Crystal & Symmetry & Case & Theory & Remark & Result & observed \\
\hline
SnGeSeTe & #160 & shear strain of +3.38% between the [0001] and [1-100] directions & DFT-PBE & doubtful: the gap is so narrow that the bands may be inverted & effective mass of electrons 0.17 m_0 & - \\
TaNb2P3 & #8 & - & MACE-MPA-0+D3(BJ) (machine-learned potential) & without LO-TO splitting & highest-frequency Γ mode without LO–TO splitting 346 cm-1 & - \\
baddeleyite-type HfO2 & - & uniaxial strain ε = +2% along [010] & DFT-PBE & doubtful & longest O–neighbour distance in the first coordination sphere 2.279 Å & - \\
Hf3NiSi4 & #6 & (010) plane strained biaxially by +1.5% & DFT-PBEsol & - & cell volume per atom 16 Å3/atom & - \\
CdNaO2 & #123 & - & DFT-PBE & - & E_form -0.9 eV per atom & - \\
HfZrGe2O8 & #8 & keeping the HfZrTi2O8 lattice & RPBE & - & computed E_g 2.7 eV & - \\
Co2Pt3Al5 & #65 & - & DFT-PBE & - & total magnetic moment per atom 0.2 μ_B/atom & - \\
karrooite (MgTi2O5) & - & - & WC & doubtful: it includes the strain energy of another functional's geometry & E_form -3.1 eV per atom & formation enthalpy -2508.1 kJ/mol, or -3.2493 eV/atom (298 K) \\
WSnS3Te & #156 & - & PBE+D3(BJ) & - & electronic DOS in a window of about ±0.2 eV centered on the Fermi energy 0.538 states/eV per atom & - \\
CdSnS2 & #99 & under an applied pressure of 2 GPa & DFT (LDA) & - & cell volume per atom 21 Å3/atom & - \\
Ge5S4Se6 & #164 & (0001) plane strained biaxially by +1.2% & rev-vdW-DF2 & - & lattice parameter a 3.586 Å; cell length c 29.54 Å; volumetric mass density 4.872 g/cm^3; average nearest-neighbor distance 2.533 Å; minimum first-shell distance around S 2.480 Å; longest S–neighbour distance in the first coordination sphere 2.489 Å & - \\
Hf5ZrN6 & #12 & (001) plane strained biaxially by -3% & PET-OMAD-S (machine-learned potential) & - & cell volume per atom 11 Å3/atom & - \\